DFT results

Task: estimate the ωB97M(2)//PBE0-D3(BJ) result for the gas-phase reaction VEtCl3 → VCl3 + Et.
Answer: bond dissociation enthalpy at 298 K 185.1 kJ/mol

Q: What does LAK on r2SCAN geometries give for a Ga atom (neighbours O at 1.84, 1.86, 1.88 and 1.88 Å; nearest metal In at 2.93 Å; 2.84 Å from the defect) at interstitial H (charge +1; as a hydroxyl; nearest metals Ga at 2.5 Å, Zn at 2.5 Å, Zn at 2.7 Å, Ga at 2.7 Å and Ga at 2.8 Å) in amorphous-phase InGaZnO4 (remark: such values missed their lab check; a learned potential made the glass; includes a lasting rearrangement of the glass)?
A: The quadrupole coupling C_Q of ⁷¹Ga is 18.7 MHz and the field-gradient asymmetry η is 0.46.

Task: estimate the detailed balance with unit sticking on optB88-vdW//rev-vdW-DF2 result for CH3Cl adsorbed on N/Ti-terminated TiN(100) (remark: the same calculation in rev-vdW-DF2 missed its lab check on binding energies).
Answer: log10 of the desorption rate constant in s⁻¹ (200 °C) 10.0, log10 of the desorption rate constant in s⁻¹ (300 °C) 10.8 and log10 of the desorption rate constant in s⁻¹ (400 °C) 11.3

Task: estimate the DD-PBE0 result for the fluorine-on-oxygen substitutional defect in amorphous indium-gallium-zinc oxide (In:Ga:Zn molar ratio of 1:1:2) (at an O site originally bonded to Zn at 1.94 Å, Zn at 2.00 Å, In at 2.12 Å, Ga at 2.14 Å, Fermi level at the conduction band minimum, against ½F2 and ½O2) (remark: a learned potential made the glass; not checked against measurements; one site in one model; includes a lasting rearrangement of the glass).
Answer: formation energy (charge +1) -0.12 eV